1. amorphous 3:1:1 indium-gallium-zinc oxide, O atom (neighbours In at 2.08 Å (which has 4 O), In at 2.26 Å (4 O), In at 2.26 Å (6 O); 2.29 Å from the defect) at an O vacancy (charge 0; the missing O was bonded to 4 In; nearest metals In at 1.8 Å, In at 1.9 Å, In at 2.3 Å, In at 2.8 Å and Zn at 3.8 Å): r2SCAN meta-GGA (remark: such values missed their lab check; a learned potential made the glass; the structure isn't a minimum in HSE06; includes a lasting rearrangement of the glass) ¹⁷O quadrupole coupling C_Q (eQV_zz/h) 6.47 MHz, quadrupole asymmetry parameter η 0.33